Computed values

r2SCAN+rVV10 run on α-quartz SiO2(0001) with 9.7 geminal silanols per nm², etch step (*O)2SiF(OH) + HF(g) + NH3(g) → (*O)SiF2(OH) + *OH + NH3(g) (HF breaking the Si-O back bond, with NH3 as the proton's relay), 1.44 nm² cell (remark: not checked against measurements; a proton is already shared or passed in the adsorbed state) finished: co-adsorption energy of both molecules before reaction (negative if bound) = -1.46 eV